Computed values

BaPb2Bi2 in R-3m by HSE06, intrinsic part, bands filled at 300 K => σSH (HSE06) 44 ħ/e S/cm, HSE06 intrinsic SHC for a spin current polarized along its flow direction 65 ħ/e S/cm